Calculated properties

| Compound | System | Functional | Remark | Binding energy of F relative to interstitial F at 5.4 Å into the amorphous InGa₃Zn₂O₈, positive for bound, EF at the a-InGa₃Zn₂O₈ CBM [eV] |
|---|---|---|---|---|
| V_O + F near the interface of a-HfO₂ on a-InGa₃Zn₂O₈ | 6.3 Å into the a-InGa₃Zn₂O₈ from interface 1 | r2SCAN | one site in one model; includes a wider rearrangement of the stack; not checked against measurements | 2.02 |